At the r2SCAN+rVV10 level, Ba5As3 (P6_3/mcm, no. 193) (remark: the magnetic order is undecided) shows a largest atomic moment of 0.06 μB and a magnetisation of 0.04 T.
According to r2SCAN, lanthanum monogermanide (LaGe) (Cmcm, no. 63) has a largest atomic moment of 0.14 μB, a magnetisation of 0.00 T, a size of the spin polarisation at Fermi level of 0.00 % and a lead of parallel spins over the best other order of -11 meV per magnetic atom.
According to r2SCAN, FeAg6Al2 (I4/mmm, no. 139) has a largest atomic moment of 1.37 μB, a magnetisation of 0.00 T, a size of the spin polarisation at Fermi level of 0.00 % and a lead of parallel spins over the best other order of -215.8 meV per magnetic atom.
According to r2SCAN+U, Fe2W2MoO12 (C2/c, no. 15) has a largest atomic moment of 4.05 μB, a magnetisation of 0.00 T and a lead of parallel spins over the best other order of -5 meV per magnetic atom.
At the r2SCAN+U level, LiMnPO4 (Pnma) shows a largest atomic moment of 4.24 μB, a magnetisation of 0.00 T and a lead of parallel spins over the best other order of -13 meV per magnetic atom. Measurements on it find an ordered moment of 5.2 μB (olivine, for Mn, neutron diffraction).
According to r2SCAN, Nd10SiO4(AsO4)9 (I-4, no. 82) (remark: 4f moments left out; the magnetic order is undecided) has a largest atomic moment of 0.17 μB, a magnetisation of 0.02 T and a lead of parallel spins over the best other order of 0.0 meV per magnetic atom.
At the r2SCAN level, Y3Nb2Si3 (P6_3/mcm, no. 193) (remark: the magnetic order is undecided) shows a largest atomic moment of 0.03 μB, a magnetisation of 0.02 T and a size of the spin polarisation at Fermi level of 15 %.
According to r2SCAN, CoIr2 (P-3m1, no. 164) has a largest atomic moment of 1.99 μB, a magnetisation of 0.00 T, a size of the spin polarisation at Fermi level of 0.00 % and a lead of parallel spins over the best other order of -9 meV per magnetic atom.
According to r2SCAN, Zr2Fe3Co (R-3m, no. 166) has a largest atomic moment of 2.59 μB, a magnetisation of 0.92 T, a size of the spin polarisation at Fermi level of 7 % and a lead of parallel spins over the best other order of 95 meV per magnetic atom.
According to r2SCAN, La15ReO16Se4S8 (Pmm2, no. 25) has a largest atomic moment of 1.73 μB, a magnetisation of 0.00 T and a lead of parallel spins over the best other order of -2 meV per magnetic atom.
At the r2SCAN level, NiPd11Zn4 (P-42m, no. 111) shows a largest atomic moment of 0.89 μB, a magnetisation of 0.00 T, a size of the spin polarisation at Fermi level of 0.00 % and a lead of parallel spins over the best other order of -8 meV per magnetic atom.
According to r2SCAN+rVV10, MnBr2 (P-3m1) has a largest atomic moment of 4.49 μB, a magnetisation of 0.00 T and a lead of parallel spins over the best other order of -4 meV per magnetic atom. As measured, MnBr2 (P-3m1) has an ordered moment of 5 μB (CdI2 type, for Mn).